Within PBEsol ΔSCF on HSE06 geometries, a Si atom (bonded to 1 F at 1.59 Å, 2 O at 1.62 to 1.63 Å and 1 Si at 2.28 Å; bonded to the added F; 0.4 Å into the amorphous SiO2 from the interface) at a regular Si-Si bond with added 2 F (charge 0; 0.6 Å into the Si from the interface) in a stack of (001)Si/SiO₂ structure (model no. 3) (remark: atoms' shifts narrowly missed their lab check; one small model of the interface; atoms move off their sites; the frozen core made Si's shifts 12% too large in test molecules; includes this model's interface dipole) is found to have a Si 2p XPS chemical shift from the mean binding energy inside the defect-free silicon of 2.63 eV, an initial-state Si 2p CLS vs. the mean line of the defect-free Si interior of 1.29 eV and a Si 2p XPS shift, screening part (ref. average peak position inside defect-free silicon) of 1.34 eV.
Within HSE06 ΔSCF, a Si atom (bonded to 3 O at 1.62 to 1.67 Å and 1 Si at 2.51 Å; 1.4 Å from the defect's centre; 2.4 Å into the amorphous SiO2 from the Si/SiO2 interface at the channel's upper face) at an O vacancy (charge 0; 2.2 Å into the amorphous SiO2 from the Si/SiO2 interface at the channel's upper face) in a stack of film of Hf₀.₅Zr₀.₅O₂ on SiO₂-covered Si(001) (remark: atoms' shifts narrowly missed their lab check; one small model of the interface; the frozen core made Si's shifts 12% too large in test molecules; includes this model's interface dipole) is found to have a Si 2p XPS chemical shift from the mean binding energy inside the defect-free silicon of 3.17 eV.